At the r2SCAN+rVV10 level, Br6Na2Te [R-3, rhombohedral] shows a vibrational free energy (50 K) of 19 meV/atom, a vibrational free energy (100 K) of 11 meV/atom, a vibrational free energy (200 K) of -18 meV/atom, a vibrational free energy (298 K) of -59 meV/atom, a vibrational free energy (600 K) of -229 meV/atom and a vibrational free energy (1000 K) of -515 meV/atom.
According to r2SCAN+rVV10, O13Sc2Te5 [P-1, triclinic] has a vibrational free energy (50 K) of 63 meV/atom, a vibrational free energy (100 K) of 62 meV/atom, a vibrational free energy (200 K) of 51 meV/atom, a vibrational free energy (298 K) of 33 meV/atom, a vibrational free energy (600 K) of -60 meV/atom and a vibrational free energy (1000 K) of -238 meV/atom.
According to r2SCAN+rVV10, antifluorite ORb2 has a vibrational free energy (50 K) of 23 meV/atom, a vibrational free energy (100 K) of 17 meV/atom, a vibrational free energy (200 K) of -9 meV/atom, a vibrational free energy (298 K) of -47 meV/atom, a vibrational free energy (600 K) of -205 meV/atom and a vibrational free energy (1000 K) of -475 meV/atom.
According to r2SCAN+U, AlCoCuO4 [P4122, tetragonal] has a vibrational free energy (50 K) of 75 meV/atom, a vibrational free energy (100 K) of 74 meV/atom, a vibrational free energy (200 K) of 69 meV/atom, a vibrational free energy (298 K) of 57 meV/atom, a vibrational free energy (600 K) of -15 meV/atom and a vibrational free energy (1000 K) of -164 meV/atom.
According to r2SCAN+U, orthorhombic LaTiO3 [Pnma] has a vibrational free energy (50 K) of 57 meV/atom, a vibrational free energy (100 K) of 56 meV/atom, a vibrational free energy (200 K) of 45 meV/atom, a vibrational free energy (298 K) of 27 meV/atom, a vibrational free energy (600 K) of -67 meV/atom and a vibrational free energy (1000 K) of -248 meV/atom.
According to r²SCAN, AsBiO3 [P21/c, monoclinic] has a vibrational free energy (50 K) of 56 meV/atom, a vibrational free energy (100 K) of 52 meV/atom, a vibrational free energy (200 K) of 37 meV/atom, a vibrational free energy (298 K) of 13 meV/atom, a vibrational free energy (600 K) of -97 meV/atom and a vibrational free energy (1000 K) of -299 meV/atom.
At the r²SCAN level, Ba2FN [R-3m, rhombohedral] shows a vibrational free energy (50 K) of 25 meV/atom, a vibrational free energy (100 K) of 19 meV/atom, a vibrational free energy (200 K) of -5 meV/atom, a vibrational free energy (298 K) of -41 meV/atom, a vibrational free energy (600 K) of -194 meV/atom and a vibrational free energy (1000 K) of -456 meV/atom.
At the r²SCAN level, FeTe2Zr6 [P-62m, hexagonal] shows a vibrational free energy (50 K) of 27 meV/atom, a vibrational free energy (100 K) of 23 meV/atom, a vibrational free energy (200 K) of 3 meV/atom, a vibrational free energy (298 K) of -29 meV/atom, a vibrational free energy (600 K) of -169 meV/atom and a vibrational free energy (1000 K) of -414 meV/atom.
According to r²SCAN, HfFeIrAl [F-43m] has a vibrational free energy (50 K) of 38 meV/atom, a vibrational free energy (100 K) of 36 meV/atom, a vibrational free energy (200 K) of 22 meV/atom, a vibrational free energy (298 K) of -2 meV/atom, a vibrational free energy (600 K) of -119 meV/atom and a vibrational free energy (1000 K) of -332 meV/atom.
At the r²SCAN level, BrCLaN2 [P21/m, monoclinic] shows a vibrational free energy (50 K) of 82 meV/atom, a vibrational free energy (100 K) of 79 meV/atom, a vibrational free energy (200 K) of 66 meV/atom, a vibrational free energy (298 K) of 44 meV/atom, a vibrational free energy (600 K) of -57 meV/atom and a vibrational free energy (1000 K) of -244 meV/atom.
At the r2SCAN+U level, CaVF4 [I41md] shows a vibrational free energy (50 K) of 49 meV/atom, a vibrational free energy (100 K) of 47 meV/atom, a vibrational free energy (200 K) of 35 meV/atom, a vibrational free energy (298 K) of 14 meV/atom, a vibrational free energy (600 K) of -90 meV/atom and a vibrational free energy (1000 K) of -285 meV/atom.
According to r2SCAN+U, InMgMnO4 [P4122, tetragonal] has a vibrational free energy (50 K) of 66 meV/atom, a vibrational free energy (100 K) of 65 meV/atom, a vibrational free energy (200 K) of 58 meV/atom, a vibrational free energy (298 K) of 43 meV/atom, a vibrational free energy (600 K) of -38 meV/atom and a vibrational free energy (1000 K) of -202 meV/atom.
According to r2SCAN+rVV10, CeNaSe2 [R-3m, rhombohedral] has a vibrational free energy (50 K) of 22 meV/atom, a vibrational free energy (100 K) of 17 meV/atom, a vibrational free energy (200 K) of -7 meV/atom, a vibrational free energy (298 K) of -42 meV/atom, a vibrational free energy (600 K) of -195 meV/atom and a vibrational free energy (1000 K) of -459 meV/atom.
At the r2SCAN+rVV10 level, S2TeZr [P21/m, monoclinic] shows a vibrational free energy (50 K) of 36 meV/atom, a vibrational free energy (100 K) of 32 meV/atom, a vibrational free energy (200 K) of 15 meV/atom, a vibrational free energy (298 K) of -12 meV/atom, a vibrational free energy (600 K) of -137 meV/atom and a vibrational free energy (1000 K) of -363 meV/atom.
At the r²SCAN level, GeN2Zn [P21/c, monoclinic] shows a vibrational free energy (50 K) of 76 meV/atom, a vibrational free energy (100 K) of 74 meV/atom, a vibrational free energy (200 K) of 66 meV/atom, a vibrational free energy (298 K) of 52 meV/atom, a vibrational free energy (600 K) of -27 meV/atom and a vibrational free energy (1000 K) of -186 meV/atom.
According to r²SCAN, Ni2P4Zr9 [P4/mbm, tetragonal] has a vibrational free energy (50 K) of 36 meV/atom, a vibrational free energy (100 K) of 34 meV/atom, a vibrational free energy (200 K) of 19 meV/atom, a vibrational free energy (298 K) of -7 meV/atom, a vibrational free energy (600 K) of -127 meV/atom and a vibrational free energy (1000 K) of -345 meV/atom.
According to r²SCAN, As2Pd [C2/c, monoclinic] has a vibrational free energy (50 K) of 33 meV/atom, a vibrational free energy (100 K) of 29 meV/atom, a vibrational free energy (200 K) of 12 meV/atom, a vibrational free energy (298 K) of -17 meV/atom, a vibrational free energy (600 K) of -147 meV/atom and a vibrational free energy (1000 K) of -378 meV/atom.
According to r²SCAN, TlF3 [Pnma] has a vibrational free energy (50 K) of 43 meV/atom, a vibrational free energy (100 K) of 40 meV/atom, a vibrational free energy (200 K) of 25 meV/atom, a vibrational free energy (298 K) of 1 meV/atom, a vibrational free energy (600 K) of -115 meV/atom and a vibrational free energy (1000 K) of -326 meV/atom.
According to r²SCAN, Ca2HN [Fd-3m, cubic] has a vibrational free energy (50 K) of 69 meV/atom, a vibrational free energy (100 K) of 68 meV/atom, a vibrational free energy (200 K) of 60 meV/atom, a vibrational free energy (298 K) of 44 meV/atom, a vibrational free energy (600 K) of -38 meV/atom and a vibrational free energy (1000 K) of -202 meV/atom.
At the r²SCAN level, AgBSe2 [I-42d] shows a vibrational free energy (50 K) of 42 meV/atom, a vibrational free energy (100 K) of 37 meV/atom, a vibrational free energy (200 K) of 17 meV/atom, a vibrational free energy (298 K) of -12 meV/atom, a vibrational free energy (600 K) of -142 meV/atom and a vibrational free energy (1000 K) of -373 meV/atom.
According to r²SCAN, bcc Mo has a vibrational free energy (50 K) of 36 meV/atom, a vibrational free energy (100 K) of 34 meV/atom, a vibrational free energy (200 K) of 20 meV/atom, a vibrational free energy (298 K) of -5 meV/atom, a vibrational free energy (600 K) of -123 meV/atom and a vibrational free energy (1000 K) of -338 meV/atom.
According to r²SCAN, H3LiO5S [Pna21, orthorhombic] has a vibrational free energy (50 K) of 155 meV/atom, a vibrational free energy (100 K) of 154 meV/atom, a vibrational free energy (200 K) of 148 meV/atom, a vibrational free energy (298 K) of 136 meV/atom, a vibrational free energy (600 K) of 76 meV/atom and a vibrational free energy (1000 K) of -46 meV/atom.
According to r²SCAN, AlLiNa2P2 [Cmce, orthorhombic] has a vibrational free energy (50 K) of 45 meV/atom, a vibrational free energy (100 K) of 43 meV/atom, a vibrational free energy (200 K) of 30 meV/atom, a vibrational free energy (298 K) of 8 meV/atom, a vibrational free energy (600 K) of -99 meV/atom and a vibrational free energy (1000 K) of -300 meV/atom.
According to r2SCAN+U, CrO4RhZn [Imma, orthorhombic] has a vibrational free energy (50 K) of 73 meV/atom, a vibrational free energy (100 K) of 72 meV/atom, a vibrational free energy (200 K) of 66 meV/atom, a vibrational free energy (298 K) of 53 meV/atom, a vibrational free energy (600 K) of -22 meV/atom and a vibrational free energy (1000 K) of -177 meV/atom.